{"compound": "protonation of adsorbed acac by NH3* to form Hacac* and NH2* on Pt(111)", "system": "Hacac: acetylacetone (enol), acac: acetylacetonate", "method": "rev-vdW-DF2", "remark": "this method missed its lab check; the barrier may be too low, as DFT didn't follow the whole path", "ΔE‡ from the separately adsorbed reactants [eV]": 1.00}
{"compound": "monolayer MoS2", "system": "etch step ClF3(g) → ClF2 (near the surface, with no covalent bond to it) + F (on 1 S), where the ClF2 is held as an anion (ClF3 breaking its Cl-F bond), 1.40 nm² cell", "method": "transition-state theory on rev-vdW-DF2//r2SCAN+rVV10", "remark": "not checked against measurements", "log10 of the rate per vacant site in s⁻¹ for barrier crossing from the gas phase, 1 Torr and 25 °C": 4.6, "log10 of the rate per vacant site in s⁻¹ for barrier crossing from the gas phase, 1 Torr and 250 °C": 3.6, "log10 of the rate per vacant site in s⁻¹ for barrier crossing from the gas phase, 1 Torr and 600 °C": 3.2, "log10(k/s⁻¹) from the adsorbed state at 25 °C": 9.6, "log10(k/s⁻¹) from the adsorbed state at 250 °C": 10.9, "log10(k/s⁻¹) from the adsorbed state at 600 °C": 11.6}